DFT results

BiCuO4 (Cmmm), +0.5% biaxial strain in the (001) plane | MGGAC | electronic DOS in a window of about ±0.2 eV centered on the Fermi energy 0.393 states/eV per atom